| Crystal | Space group | Theory | Density of states N(E) averaged over approximately E$_F$ ± 0.4 eV [states/eV per atom] |
|---|---|---|---|
| SnSTe | F-43m | r2SCAN | 0.262 |